First-principles data

crystal  theory  remark  result
a-La0.8Al0.2O1.5 on a Ge substrate  r2SCAN with hybrid band edges  a learned potential made the glass; this method failed its lab check  electron barrier 2.79 eV; hole barrier 2.079 eV
BaSi6/Si (001) Schottky junction  r2SCAN with HSE06 band edges  this method failed its lab check  electron barrier 0.58 eV; hole barrier 0.54 eV
CrB/In2AsP (001) Schottky junction  r2SCAN with HSE06 band edges  this method failed its lab check  electron barrier 0.00 eV; hole barrier 0.75 eV
TiH2/AlGaAs2 (001) Schottky junction  r2SCAN with HSE06 band edges  this method failed its lab check  electron barrier 0.82 eV; hole barrier 0.92 eV
Hf3Si2/GaSb (110) Schottky junction  r2SCAN with HSE06 band edges  this method failed a lab check: a barrier's change between two contacts on one III–V crystal; this method failed a lab check: a barrier's change between two nitrides or other such compounds on Si or Ge  electron barrier 0.36 eV; hole barrier 0.18 eV
TiH2/GaN (0001) Schottky junction  r2SCAN with HSE06 band edges  this method failed its lab check  electron barrier 1.87 eV; hole barrier 1.29 eV
TiAl3 on β-Ga2O3(100)  r2SCAN with HSE06 band edges  this method failed its lab check  electron barrier 0.09 eV; hole barrier 4.09 eV
Cu(001) on MgF2(101) (rutile structure)  r2SCAN+rVV10 with HSE06 band edges  -  electron barrier 3.14 eV